DFT results

According to HSE06 ΔSCF on r2SCAN+rVV10 geometries, a surface Zn atom (bonded to 3 O, and to O of the adsorbate; 1.1 Å below the adsorbate-free surface's top heavy atom) beside the adsorbed product of the step O-ZnEt* + H2O → O-Zn(OH)* + C2H6 (earlier: ZnEt2 binds at O-H and loses Et as C2H6) on amorphous InGaZnO4 with 6.9 OH per nm² (coverage 0.86 per nm²) (remark: its lab check passed, but had no case like this; one small patch, and a learned potential made the glass; the surface is metastable, as it has a lower form; the product may have lower forms) has a core-level Zn 2p3/2 binding-energy shift (relative to the substrate's own line) of 0.38 eV. At the r2SCAN ΔSCF on r2SCAN+rVV10 geometries level, a surface Zn atom (bonded to 3 O, and to Cl of the adsorbate; 1.4 Å below the adsorbate-free surface's top heavy atom) beside the adsorbed product of the step O-H* + AlCl3 → O-AlCl2* + HCl on hydroxylated wurtzite ZnO(0001) (5.6 bridging OH/nm²) (coverage 0.92 × 10¹⁴ cm⁻²) (remark: its lab check passed, but had no case like this; the slab has an unscreened polarization field; the slab's own field lowers the top's lines by roughly 0.2 eV against the substrate's; the product may have lower forms) shows a core-level Zn 2p3/2 binding-energy shift (relative to the substrate's own line) of 0.44 eV and an initial-state part of the Zn 2p3/2 shift (relative to the substrate's own line) of 0.40 eV.